| formula | symmetry | case | method | remark | result |
|---|---|---|---|---|---|
| AlN in the flat-layer P6_3/mmc-type hexagonal structure (planarity imposed), cation sites 6.25% occupied by Zr and 2.08% vacant for charge neutrality | - | clamped to the wurtzite phase's (0001) plane at -1% biaxial strain, one quasi-random Al44Zr3N48 cell | DFT-r2SCAN | not checked against measurements | a lattice parameter 3.121 Å; unit-cell edge c 4.520 Å |
| cubic yttrium(III) oxide | - | Si_Y, charge +2, spin 1/2, on the Y site with 6 O at a mean 2.28 Å, about C1 symmetry, nucleus: Si with 4 O at 1.68 to 1.69 Å, part of the defect, 2.97 Å from the atom with the most spin | PBEsol on HSE06 geometries | - | net unpaired spin inside the atomic Voronoi polyhedron -0.002 electrons |
| H_i near the a-Al₂O₃/bixbyite In₂O₃(001) interface | - | 1.2 Å into the amorphous Al2O3 from interface 1, bonded to 1 O at charge +1, bonded to 2 In at charge -1 | HISS | one site in one model; shallow levels aren't counted | thermodynamically stable charge state for all Fermi levels in the gap of bixbyite In₂O₃ 1 e |
| NbB2 | P6/mmm | O trapped at a vacancy of B, O next to 1 B | DFT-r2SCAN | the real crystal is probably full of vacancies, unlike this ideal one; rough, from a coarse k-mesh | relaxation volume 6.0 Å3 |
| (001) face of monoclinic HfO₂, reconstructed while bare and then modified by replacing O with 2 Br at 0.9 per nm² | - | recoil ejection of Br from the surface, kick along the outward normal to the Br atom, which has 1 Br-Hf bond to the surface and is outermost, 1.06 nm² cell at 0 K | r2SCAN molecular dynamics | not checked against measurements; the fragment may still share charge with the slab where its flight was stopped; from the kinematics of one elastic head-on hit from behind, so not a sputtering threshold | incident He ion energy Ei at which T_max reaches the recoil threshold 32.6 eV; incident Ne ion energy Ei at which T_max reaches the recoil threshold 9.20 eV; incident Ar ion energy Ei at which T_max reaches the recoil threshold 6.66 eV; incident Kr ion energy Ei at which T_max reaches the recoil threshold 5.93 eV; incident Xe ion energy Ei at which T_max reaches the recoil threshold 6.30 eV; threshold electron energy for knock-on ejection 183 keV |
| iridium monosilicide (IrSi) | Pnma | titanium impurity atoms dissolved, rich limits set by the pure elements or spontaneous vacancies, ignoring other compounds | optB86b-vdW on r2SCAN geometries | the same calculation in r2SCAN missed its lab check; this route is in doubt | Ir-rich equilibrium activation enthalpy of diffusion via V_Ir, with its most stable site as the zero of energy 5.20 eV; equilibrium activation energy for diffusion by the Ir vacancy mechanism, relative to its most stable site (Si-rich limit) 3.10 eV |
| amorphous In-Ga oxide (In:Ga = 1:5) | - | O atom (bonded to 1 In and 2 Ga; 3.27 Å from the defect) at an O vacancy holding one H (charge -1; as H on metal; the missing O was bonded to 1 In and 2 Ga; nearest metals In at 1.8 Å, Ga at 2.0 Å, Ga at 2.2 Å, Ga at 3.3 Å and Ga at 3.5 Å) | HSE06 on r2SCAN geometries | such values missed their lab check; a learned potential made the glass; metals trap two of the electrons, and in HSE06 such forms are almost never as stable as charge +1 | ¹⁷O quadrupole coupling C_Q (eQV_zz/h) -2.90 MHz |
| amorphous In-Ga-Zn oxide (In:Ga:Zn = 3:1:1) | - | O atom (bonded to 2 In and 1 Ga; 2.77 Å from the defect) at interstitial H (charge -1; as H on metal; nearest metals Zn at 1.6 Å, Ga at 1.8 Å, In at 3.1 Å, In at 3.3 Å and In at 3.3 Å) | HSE06 on r2SCAN geometries | such values missed their lab check; a learned potential made the glass; usually not the lowest form at this charge | ¹⁷O quadrupole coupling C_Q (eQV_zz/h) 5.01 MHz |